formula  system  method  remark  quadrupole coupling C_Q of ¹⁷O [MHz]
amorphous InGaZnO4 quenched at 3 K/ps  O atom (bonded to 2 In and 1 Ga; 3.28 Å from the defect) at an O vacancy holding one H (charge -1; as H on metal; the missing O was bonded to 3 In; nearest metals In at 1.9 Å, In at 1.9 Å, In at 2.0 Å, Zn at 2.9 Å and Ga at 3.5 Å)  HSE06 on r2SCAN geometries  such values missed their lab check; a learned potential made the glass; metals trap two of the electrons, and in HSE06 such forms are almost never as stable as charge +1; includes a lasting rearrangement of the glass  5.48